Simulation summary

otherwise H-terminated Si(110), reaction Al(CH3)3(g) → Al(CH3)2* + CH3* (dissociative adsorption) at two bonded surface atoms (bare Si and bare Si), surface cell area 1.25 nm²
functional: r2SCAN+rVV10
length of the new Al-Si bond in the product: 2.48 Å
length of the new C-Si bond in the product: 1.89 Å